First-principles data

BaCa2MgSe4 (Cmcm) by r²SCAN+rVV10 → volume 28 Å³ per atom
rhombohedral Au (No. 166) by DFT-r2SCAN → states at the Fermi level per eV per atom of its element (Au 5d) 0.086
NbO2 (P21/c) by DFT-HSE06 → theoretical band gap 0.8 eV [measured: NbO2 (I41/a): band gap 0.88 eV]
tetragonal VW8 (No. 139) by DFT-r2SCAN → states at Fermi level with spin-orbit coupling 0.34 per eV per atom, cohesive energy with spin-orbit coupling 7.31 eV/atom
rhombohedral Hf2GaN (No. 166) by DFT-r2SCAN → width of hyperbolic range 0.00 eV, mean interband ε2 from 800 to 2500 nm 25
Rb2Nb6VCl18 (R-3) by r²SCAN+U → bulk modulus 29 GPa
KY(SeO4)2 (C2/m) by r²SCAN shifted to the HSE06 gap → refractive index at 589 nm (nearly perpendicular to the bc plane) 1.62, refractive index at 589 nm (along b) 1.62, refractive index at 589 nm (at 5° from c) 1.65
tetragonal Ni4RhGa5 (No. 123) by DFT-r2SCAN → interband ε2 (0.5 eV) 56, interband ε2 (0.75 eV) 18, interband ε2 (1 eV) 18, interband ε2 (1.25 eV) 12, interband ε2 (1.5 eV) 8.5, interband ε2 (2 eV) 11
tetragonal Ca4H6O (No. 137) by DFT-r2SCAN → electrons per atom (filled shells, O 2p) 5.4, band centre from the valence band top (filled shells, O 2p) -1.36 eV, electrons per atom (filled shells, H 1s) 1.6, band centre from the valence band top (filled shells, H 1s) -1.23 eV
monoclinic Na2LiCeF8 (No. 10) by DFT-r2SCAN → theoretical least direct gap 2.46 eV
C21H13BF2N2S (P-1) by r²SCAN+rVV10 shifted to the HSE06 gap → refractive index at long wavelengths 2.09, electronic permittivity 4.37, birefringence at long wavelengths 0.889, birefringence at 589 nm 4.147, onset of direct absorption at 1 per μm 2.05 eV, theoretical onset above band gap 0.04 eV
tetragonal La2Ga2Al (No. 127) by DFT-r2SCAN → electrons per atom (filled shells, Ga 4p) 2.1, band centre from the Fermi level (filled shells, Ga 4p) -1.93 eV, electrons per atom (filled shells, Al 3p) 2.1, band centre from the Fermi level (filled shells, Al 3p) -2.00 eV
YGaGe (Cc) by DFT-r2SCAN → electrons per atom (filled shells, Y 4d) 2.2, band centre from the Fermi level (filled shells, Y 4d) -2.79 eV, electrons per atom (filled shells, Ga 4s) 1.0, band centre from the Fermi level (filled shells, Ga 4s) -7.99 eV, electrons per atom (filled shells, Ga 4p) 2.2, band centre from the Fermi level (filled shells, Ga 4p) -4.21 eV
triclinic Dy2B4O9 (No. 2) by DFT-r2SCAN → bulk modulus 168 GPa
Ti2PdAl (P4/mmm) by DFT-r2SCAN → shear modulus 48.2 GPa, Young's modulus 129 GPa, Poisson ratio 0.34, density 6.04 g/cm³, hydrostatic bulk modulus 138 GPa, universal anisotropy index 4.5
rhombohedral AuSnGeAs (No. 160) by r²SCAN+rVV10 → field gradient Vzz (Sn) 3.79 ×10²¹ V/m², field gradient's asymmetry (Sn) 0.00, field gradient Vzz (Ge) -10.5 ×10²¹ V/m², field gradient's asymmetry (Ge) 0.00, quadrupole coupling size (Ge) 49.7 MHz, highest NQR line (Ge) 8.29 MHz
cubic Y4MgAu (No. 216) by DFT-r2SCAN → volume 29 Å³ per atom
trigonal W3Te4S2 (No. 156) by r²SCAN+rVV10 → nearest neighbours (W–S) 2.46 Å, nearest neighbours (W–Te) 2.70 Å
monoclinic SiBiP (No. 7) by r²SCAN+rVV10 → nearest neighbours (Si–P) 2.25 Å, nearest neighbours (Si–Bi) 2.72 Å
monoclinic Ag2BrCl4 (No. 12) by DFT-HSE06 → theoretical least direct gap 0.49 eV, theoretical band gap with spin-orbit coupling 0.45 eV, theoretical least direct gap with spin-orbit coupling 0.49 eV
hexagonal Sr6CrN5 (No. 193) by DFT-r2SCAN → electron mass (in the ab plane) 2.6 m_e, electron mass (along c) 0.45 m_e
monoclinic SrTiV2O8 (No. 12) by DFT-r2SCAN → gap slope with pressure 30.6 meV/GPa, theoretical gap slope with log volume -1.61 eV, theoretical least direct gap slope with log volume -1.89 eV, hydrostatic bulk modulus 52.5 GPa
orthorhombic CsZnAmTe3 (No. 63) by r²SCAN+rVV10 → largest spin moment within a sphere 6.22 μB, best other order less best altermagnet -32 meV per magnetic atom
orthorhombic Gd2ThP3 (No. 71) by DFT-r2SCAN → mean Bader basin volume (Gd) 17.6 Å³, mean Bader basin volume (Th) 22.1 Å³, mean Bader basin volume (P) 29.4 Å³
rhombohedral BaPt2Cu (No. 160) by DFT-r2SCAN → reflectance (450 nm) 44 %, reflectance (550 nm) 48 %, reflectance (633 nm) 47 %, reflectance (650 nm) 46 %
rhombohedral Cu3FeCmTi3O12 (No. 148) by r²SCAN+U → mean electron effective mass 1.50 electron masses
orthorhombic AmTaN3 (No. 62) by DFT-r2SCAN → mean Bader charge (Am) 1.99 e, mean Bader charge (Ta) 2.65 e, mean Bader charge (N) -1.55 e
orthorhombic Y7Cu2Te2 (No. 44) by DFT-r2SCAN → mean Bader charge (Y) 1.21 e, mean Bader charge (Cu) -2.53 e, mean Bader charge (Te) -1.71 e
Cu3GaF8 (P21) by r²SCAN+U → mean Bader charge (Cu) 1.25 e, mean Bader charge (Ga) 2.19 e, mean Bader charge (F) -0.74 e
La4Y3S8 (C2/m) by r²SCAN+rVV10 → colour CIELAB (L*) 41, colour CIELAB (a*) 26, colour CIELAB (b*) 8, colour CIELAB (C*) 27
cubic ScZrCoRu (No. 216) by DFT-r2SCAN → mean Bader charge (Sc) 1.50 e, mean Bader charge (Zr) 1.42 e, mean Bader charge (Co) -1.02 e, mean Bader charge (Ru) -1.90 e
hexagonal Y2Ni12As7 (No. 174) by DFT-r2SCAN → mean Bader basin volume (Y) 14.3 Å³, mean Bader basin volume (Ni) 11.6 Å³, mean Bader basin volume (As) 16.6 Å³